First-principles data

We ran DD-PBE0 on HSE06 geometries on Be on Zr's site in monoclinic ZrO2 in P21/c (charge -1, spin 1/2, about C1 symmetry, nucleus: Zr with 7 O at 2.03 to 2.29 Å, 4.25 Å from the atom with the most spin) (remark: this charge is never the stable one; the isotropic part is numerically unsure by about 3 MHz; the isotropic part lacks core polarization) and found that its isotropic component of the ⁹¹Zr hyperfine tensor is -25.6 MHz.

When the tungsten-aluminum pair (W(Hf)–Al(Hf)) in HZO in Pc, no. 7 (polar orthorhombic phase, Hf and Zr in alternate (001) planes, charge -1, spin 1, about C1 symmetry, nucleus: Zr with 7 O at 2.02 to 2.34 Å, 3.41 Å from the atom with the most spin) is calculated with DD-PBE0 on HSE06 geometries (remark: hardly checked against measurements for such a metal; the isotropic part is numerically unsure by about 3 MHz; the isotropic part lacks core polarization), the isotropic component of the ⁹¹Zr hyperfine tensor is -5.50 MHz.